DFT results

MoSe2TaTe2 (space group P3m1), Br atom occupying a Te lattice site (next to 3 Ta), 1 in every 8 substituted | DFT (LDA) (remark: doubtful: it includes the strain energy of another functional's geometry) | substitutional energy -1.69 eV
CdPb2S2Se (space group P-3m1), (10-10)-oriented surface, 14.2 Å slab | DFT (LDA) | IP 5.04 eV
W2CoPtP2 (space group Pmn21) | MACE-MPA-0 (machine-learned potential) | lowest zone-center optical phonon frequency (negative if imaginary) 36.13 cm⁻¹
MnP, (100) film, about 8 Å thick, with Te for the outermost P | DFT (LDA) | net magnetic moment μ 1.14 μB per atom
HgNa (space group Cmcm) | DFT (LDA) (remark: doubtful: it includes the strain energy of another functional's geometry) | E_form -0.23 eV per atom; vs measured: formation enthalpy -42.6 kJ/mol (298 K)
WMoSeTe3 (space group P3m1), neutral Te vacancy (site 2 of 3), 24-atom cell | rev-vdW-DF2 | mean radial displacement of the defect's first coordination shell (positive outward) -0.088 Å | maximum atomic displacement in the host lattice 0.113 Å
TiS (space group P-6m2), (11-20) surface, 6.4 Å film | DFT-PBE | density of states within about 0.2 eV of the Fermi energy 0.882 states/eV per atom
Al5As3GaSb3 (space group Pm) | SevenNet-l3i5 (machine-learned potential) | V/N 27.1 Å^3/atom
CdSnCl4 (space group C2/m) | HSE06@PBE | calculated energy gap 3.76 eV
NbWS2Se2 (space group P-6m2), Sb substituting for W, 25% Sb | GFN1-xTB (tight binding) (remark: doubtful: it relaxed to a cell whose proportions differ from the given one's by over 8%) | density of states within about 0.4 eV of the Fermi energy 0.696 states/eV per atom
B16CrMo2W (space group P-1) | MACE-MPA-0 (machine-learned potential) | bulk elastic modulus 281 GPa
N5Sc3Y2 (space group Immm), (010)-oriented surface, 7.0 Å slab | DFT-PBEsol | mean nearest-neighbour (NN) spacing 2.236 Å | separation of the film's two opposite outermost atomic planes 4.729 Å | min. internuclear distance 2.129 Å